DFT results

Hf1 O4 Zr1 [Pc], missing Hf atom, polar orthorhombic phase, Hf and Zr in alternate (001) planes, charge -4, atom: Hf with 7 O at 2.05 to 2.23 Å, 3.5 Å from the defect by HSE06 ΔSCF on r²SCAN geometries (remark: such values missed their lab check, which had only other elements; the frozen core may make Hf's shifts 10 to 20% too large) -> Hf 4f XPS chemical shift relative to the defect-free host -0.82 eV
baddeleyite-type HfO2, Zr-for-Hf substitution, charge 0, atom: Hf with 7 O at 2.04 to 2.25 Å, 4.0 Å from the defect by r²SCAN ΔSCF (remark: such values missed their lab check, which had only other elements; the frozen core may make Hf's shifts 10 to 20% too large) -> Hf 4f XPS chemical shift relative to the defect-free host -0.01 eV, initial-state Hf 4f binding-energy shift with respect to the pristine crystal -0.01 eV, final-state term of the Hf 4f CLS (referenced to the defect-free bulk) 0.00 eV
monoclinic HfO2(001) on amorphous SiO2, Hf atom (bonded to 7 O at 2.04 to 2.26 Å; 6.3 Å into the monoclinic HfO2 from the interface) in a stack by r²SCAN ΔSCF on HSE06 geometries (remark: atoms' shifts narrowly missed their lab check; one small model of the interface; the frozen core made Hf's shifts 21% too large in test molecules) -> Hf 4f CLS vs. the average BE in the m-HfO2 interior 0.00 eV
a-HfO2/a-In3GaZn2O8 stack, Hf atom (bonded to 6 O at 2.00 to 2.23 Å; 0.1 Å into the amorphous HfO2 from the interface) in a stack by PBEsol ΔSCF on HSE06 geometries (remark: atoms' shifts narrowly missed their lab check; one small model of the interface; the frozen core made Hf's shifts 21% too large in test molecules) -> Hf 4f CLS vs. mean BE inside a-HfO2 -0.17 eV, Hf 4f BE shift due to initial-state effects, relative to the average BE inside the a-HfO2 layer -0.15 eV, final-state part of the Hf 4f CLS (vs. a-HfO2 interior mean) -0.02 eV
a-HfO2/a-Al2O3 stack, Hf atom (bonded to 5 O at 1.96 to 2.09 Å; 1.0 Å into the amorphous HfO2 from the interface) in a stack by HSE06 ΔSCF (remark: atoms' shifts narrowly missed their lab check; one small model of the interface; the frozen core made Hf's shifts 21% too large in test molecules) -> Hf 4f CLS vs. mean BE inside a-HfO2 0.22 eV
monoclinic HfO2(010) between TiN(001) electrodes with 3.7 more O per nm², Hf atom (bonded to 7 O at 2.16 to 2.30 Å and 1 C at 2.25 Å; bonded to the added C; 3.1 Å into the monoclinic HfO2(010) from the electrode's outer plane) at C on O's site (2.2 Å into the monoclinic HfO2(010) from the electrode's outer plane) in a stack by PBEsol ΔSCF on r²SCAN geometries (remark: atoms' shifts narrowly missed their lab check; one small model of the interface; the frozen core made Hf's shifts 21% too large in test molecules) -> Hf 4f chemical shift relative to the same atom in the absence of the defect -0.46 eV, Hf 4f chemical shift due to initial-state effects, relative to the same atom in the defect-free system -0.33 eV, final-state relaxation contribution to the Hf 4f BE shift vs. the same atom with no defect -0.13 eV
orthorhombic Hf0.5Zr0.5O2(100) on amorphous SiO2, Hf atom (bonded to 6 O at 2.05 to 2.28 Å and 1 Si at 2.99 Å; 2.0 Å from the defect's centre; 1.4 Å into the orthorhombic Hf0.5Zr0.5O2 from the interface) at an O vacancy (charge 0; 0.3 Å into the orthorhombic Hf0.5Zr0.5O2 from the interface) in a stack by r²SCAN ΔSCF on HSE06 geometries (remark: atoms' shifts narrowly missed their lab check; one small model of the interface; the alloy is an ordered stand-in; the frozen core made Hf's shifts 21% too large in test molecules) -> core-level Hf 4f binding-energy shift (relative to the mean line inside the orthorhombic Hf0.5Zr0.5O2 without the defect) -0.01 eV